When an In atom (bonded to 6 O; to 5 O without the defect; 2.53 Å from the defect) at interstitial H (charge +1; as a hydroxyl; nearest metals Zn at 2.3 Å, In at 2.5 Å, Zn at 2.6 Å, Ga at 2.6 Å and Zn at 2.8 Å) in amorphous InGaZnO4 is calculated with HSE06 on r2SCAN geometries (remark: such values missed their lab check, which had only other elements; a learned potential made the glass), the ¹¹⁵In NQCC (C_Q) is -232 MHz.